DFT results

[r²SCAN+rVV10] trigonal SiO2 (10-10) covered by GdAlO3 (100), lattice match 2: minimum atom–atom distance between film and substrate = 1.59 angstrom
[r²SCAN+rVV10] bilayer Ti2PTe2 (remark: this method failed a lab check: work of separation): work of separation = 0.361 J m-2
[r2SCAN meta-GGA] zinc silicate (No. 121): mass per unit volume = 4.31 g/cm^3, cohesive energy per atom = 4.94 eV/atom; vs experiment: Zn2SiO4 (willemite, R-3): density 4.04 g/cm³ (specific gravity of natural mineral)
[r²SCAN+rVV10 with HSE06 band edges] LaPb3 (110) contact to BAs (110), lattice match 3 (remark: this method failed a lab check: a barrier's change between two metals on one substrate): Schottky barrier to the conduction band = 1.35 eV, Schottky barrier to the valence band = 0.409 eV
[r²SCAN+rVV10 with HSE06 band edges] Pd (111) contact to AlN (11-20) (remark: this method failed a lab check: a barrier's change between two metals on one substrate): Schottky barrier to the conduction band = 3.41 eV, Schottky barrier to the valence band = 2.24 eV
[r²SCAN+rVV10 with HSE06 band edges] MgSiN2 (010) grown on rhombohedral Al2O3 (01-12): valence band step from Al2O3 to MgSiN2 = 1.47 eV, conduction band step from Al2O3 to MgSiN2 = -1.14 eV
[r²SCAN+rVV10 with HSE06 band edges] ZnO (11-20) grown on Bi2MoO6 (100): valence band step from Bi2MoO6 to ZnO = 0.152 eV, conduction band step from Bi2MoO6 to ZnO = -0.371 eV
[r²SCAN+rVV10 with HSE06 band edges] MgF2 (100) grown on cubic GaN (100), lattice match 2: valence band step from GaN to MgF2 = -3.79 eV, conduction band step from GaN to MgF2 = 2.84 eV
[r²SCAN with hybrid band edges] amorphous Al2Hf2O7 on GaN (remark: a learned potential made the glass; this method failed a lab check: barrier for electrons): conduction band offset (Al2Hf2O7 relative to GaN) = 2.36 eV
[r2SCAN meta-GGA] LaYScAlO6 (No. 7), (112)-oriented surface: surface formation energy = 1.38 J m-2
[r²SCAN+rVV10] P21/c ZrO2(11-1) on F-43m CdTe(100): work of separation = 0.447 J m-2, minimum atom–atom distance between film and substrate = 2.37 angstrom, interface dipole potential step ΔV = -0.619 eV
[r²SCAN+rVV10] Sm2O2S (0001) covered by cubic ZnS (111)B, lattice match 3: work of separation = 1.08 J m-2, minimum atom–atom distance between film and substrate = 1.86 angstrom, interface dipole potential step ΔV = -0.0400 eV
[r²SCAN+rVV10 with HSE06 band edges] SrF2 (111) grown on CaZn2P2 (0001): valence band step from CaZn2P2 to SrF2 = -6.06 eV, conduction band step from CaZn2P2 to SrF2 = 1.51 eV
[r²SCAN+rVV10] Rh (111) deposited on LiTaO3 (10−10): interface distance d_int = 2.05 angstrom
[r²SCAN+rVV10] Si2N2O (100) covered by 4H SiC (11-20), lattice match 2: minimum atom–atom distance between film and substrate = 1.62 angstrom
[r²SCAN+rVV10] Fm-3m TaN(100) on C2/m In2Si2O7(110): minimum atom–atom distance between film and substrate = 2.03 angstrom, interface dipole potential step ΔV = -1.43 eV
[r²SCAN+rVV10 with HSE06 band edges] AlInP2 (100) [zincblende (110)] grown on tetragonal BaTiO3 (110): valence band step from BaTiO3 to AlInP2 = 3.22 eV, conduction band step from BaTiO3 to AlInP2 = 2.13 eV
[r²SCAN+rVV10 with HSE06 band edges] SnO2 (100) grown on Ge (110): valence band step from Ge to SnO2 = -3.31 eV, conduction band step from Ge to SnO2 = -1.13 eV
[r²SCAN+rVV10] CaCrO4 (101) covered by cubic CdSe (110): work of separation = 0.324 J m-2, minimum atom–atom distance between film and substrate = 2.31 angstrom, interface dipole potential step ΔV = 1.07 eV
[HSE06 with spin–orbit coupling] interface of In0.1875Ga0.8125As with Al0.5Ga0.5As0.75Sb0.25 grown on GaAs(001): conduction band step from In0.1875Ga0.8125As to Al0.5Ga0.5As0.75Sb0.25 = 0.482 eV, valence band step from Al0.5Ga0.5As0.75Sb0.25 to In0.1875Ga0.8125As = -0.0726 eV, calculated bandgap of In0.1875Ga0.8125As = 1.03 eV, calculated bandgap of Al0.5Ga0.5As0.75Sb0.25 = 1.44 eV
[r²SCAN+rVV10] P-3m1 Sb2Te(0001) on R-3c InF3(01-12): minimum atom–atom distance between film and substrate = 2.69 angstrom, interface dipole potential step ΔV = -0.518 eV
[r²SCAN+rVV10] IrO2 (101) covered by Ru (0001): work of separation = 3.50 J m-2, minimum atom–atom distance between film and substrate = 1.95 angstrom, work function difference (Ru minus IrO2) = -0.214 eV
[r²SCAN+rVV10] Ni (001) deposited on La2O3 (0001): interface distance d_int = 1.70 angstrom
[r2SCAN meta-GGA] HfTa3N6 (No. 11): formation energy from the elements = -1.38 eV/atom